Computed values

DFT (r2SCAN) predicts that Ru2Ga3 [I4/mmm] (no spin) has a ρ of 9.91 g/cm³, an E_coh of 4.57 eV atom⁻¹ and a total DOS at the Fermi energy of 0.376 per eV per atom.
DFT (PBE) gives KHf2O3N [Cmcm] a ρ of 7.98 g/cm³, a decomposition energy ΔEd (compound minus competing phases) of 18 meV per atom and an E_coh of 6.63 eV atom⁻¹.
DFT (r2SCAN) gives orthorhombic OsWV [Pnma] a ρ of 16.29 g/cm³, an E_coh of 7.01 eV atom⁻¹ and a total DOS at the Fermi energy of 0.776 per eV per atom.
DFT (r2SCAN) gives hexagonal MnTiB [P-62m] a ρ of 5.79 g/cm³, a decomposition energy ΔEd (compound minus competing phases) of 46 meV per atom, an E_coh of 5.28 eV atom⁻¹ and a total DOS at the Fermi energy of 0.37 per eV per atom.
DFT (r2SCAN) predicts that hexagonal Pd6MoTi [P6_3/mmc] has a ρ of 10.87 g/cm³, a decomposition energy ΔEd (compound minus competing phases) of 71 meV per atom, an E_coh of 4.68 eV atom⁻¹ and a total DOS at the Fermi energy of 0.49 per eV per atom.
DFT (r2SCAN) predicts that CaMg [Pm-3m] has a ρ of 1.71 g/cm³, a decomposition energy ΔEd (compound minus competing phases) of 18 meV per atom, an E_coh of 1.98 eV atom⁻¹ and a total DOS at the Fermi energy of 0.78 per eV per atom.
r²SCAN+rVV10 gives monoclinic SbAsTeS [P2_1/m] a ρ of 5.35 g/cm³, a decomposition energy ΔEd (compound minus competing phases) of 51 meV per atom, an E_coh of 2.97 eV atom⁻¹ and a total DOS at the Fermi energy of 0.04 per eV per atom.
DFT (r2SCAN) gives KAu3S2 [P-3m1] a ρ of 7.10 g/cm³, a decomposition energy ΔEd (compound minus competing phases) of 16 meV per atom and an E_coh of 3.33 eV atom⁻¹.
r²SCAN+rVV10 predicts that Cs2ThBr6 [Fm-3m] has a ρ of 4.71 g/cm³, a decomposition energy ΔEd (compound minus competing phases) of -72 meV per atom and an E_coh of 3.93 eV atom⁻¹.
DFT (r2SCAN) gives tetragonal CuCaO2 [P4/mmm] a ρ of 4.83 g/cm³, a decomposition energy ΔEd (compound minus competing phases) of -1 meV per atom and a total DOS at the Fermi energy of 0.17 per eV per atom.
r²SCAN+D4 predicts that monoclinic BiBr3 [P2_1/c] has a ρ of 5.70 g/cm³ and a decomposition energy ΔEd (compound minus competing phases) of 25 meV per atom. In the lab, it shows a density of 5720 kg/m³ (298 K).
r²SCAN+rVV10 predicts that cubic GaScRb2Cl6 [Fm-3m] has a ρ of 2.81 g/cm³, a decomposition energy ΔEd (compound minus competing phases) of 84 meV per atom and an E_coh of 3.78 eV atom⁻¹.